crystal & symmetry & system & functional & remark & result \\
\hline
Si & Fd-3m & Cr on Si's site at the Frank partial of interstitial type, Burgers vector 1/3⟨111⟩, line along ⟨110⟩, fault plane (111), core structure: 5/7 ring, with every atom fourfold, one defect per 15.4 Å of line & r2SCAN meta-GGA & not checked against measurements & ε(0/-1) − E$_{VBM}$ in the bulk 0.77 eV \\
excess fluorine atom in a-Ta$_{50}$C$_{25}$N$_{25}$ & - & mean across supercells, equilibrium occupancy θ = 0.5 at the most stable site, ideal F$_2$ gas & PBEsol on rescaled r²SCAN geometries & not checked against measurements; a site's energy may be too low, if the glass itself settled; a most stable site has a host atom moved to another place, and a lower one may have been missed; the glass itself settled at a site, which makes this unsure; a learned potential made the glass & log10 gas pressure (bar, 25 °C) -111.9; log10 gas pressure (bar, 100 °C) -87.7; log10 gas pressure (bar, 400 °C) -44.9 \\
SiCl2CH3 adsorbed on Ni/Si-terminated NiSi(010) (axes b < a < c) & - & - & optB88-vdW//rev-vdW-DF2 & the same calculation in rev-vdW-DF2 missed its lab check & formation energy (gas-phase reference states: CH$_4$, SiH$_4$, HCl, H$_2$) -2.66 eV \\
cubic Y2O3 & Ia-3 & Hf migration by the vacancy mechanism, path: the lowest for long-range travel, on Y's site, paired with a vacancy of Y, charge -2 & HSE06 hybrid DFT & a rival form or path lies close; not checked against measurements & migration volume ΔV$_m$ = ∂E$_m$/∂P 7.5 Å3; lowest slope of migration energy vs. tensile biaxial strain in the (001) plane among hop orientations -277 meV/%; maximum ∂E$_m$/∂ε$_{biax}$ over orientations, (001) plane, tensile strain positive 59 meV/%; smallest signed change in migration barrier per unit tensile strain over all orientations, uniaxial stress along [110] -153 meV/%; largest (most positive) strain coefficient of the migration energy among orientations, under uniaxial tension along [110] 48 meV/% \\
amorphous InGaZnO4 with 6.9 OH per nm² & - & band of the antisymmetric N-C stretch of CH2 bonded to C and N (mixed with the rock of CH3 bonded to C; one mode per cell) at the reacting site before the step O-H* + O-SiH2(NEt2)* → (O)2SiH2* + HNEt2 (earlier: SiH2(NEt2)2 binds at O-H and loses NEt2 as HNEt2), 1.2 nm² cell & rev-vdW-DF2 & not checked against measurements; one small patch, and a learned potential made the glass & absolute IR intensity A per cell (E-field perpendicular to the surface) 5.9 km/mol \\
ZnSe & - & Cu atom occupying a Zn lattice site ($\mathrm{Cu_{Zn}}$), net magnetization 1 μB (q = 0), 0 μB (q = -1) & DD-r²SCAN & from an extrapolated curve; such barriers missed their lab check, and real ones can be far lower & height of the crossing point above the initial-state minimum in the configuration coordinate diagram, hole capture at q = -1 0.69 eV \\
cubic Pt & Fm$\bar{3}$m, #225 & Fe solute atom at the (111) surface, with respect to substitutional Fe on a mid-terrace top-layer Pt site, unreconstructed stepped (332) surface with 12.8 Å wide terraces separated by close-packed, {111}-microfaceted B steps, one Fe every 8.3 Å along the step direction & DFT (PBEsol) & not checked against measurements & relative energy of the solute on a step-edge Pt lattice site -0.06 eV; relative energy of the solute on a first-layer Pt lattice site at the base of the step -0.05 eV; site energy of the solute adsorbed at the step, with a bulk reservoir for the extra platinum atom 0.35 eV; site energy as a terrace adatom (extra Pt atom referenced to the bulk) 1.10 eV \\
gaseous BH2(NMe2) & - & name: (dimethylamino)borane & binary-encounter-Bethe (BEB) theory on G0W0 levels//ωB97X-D3(BJ) & not checked against measurements & incident electron energy at maximum ionization cross section 74 eV \\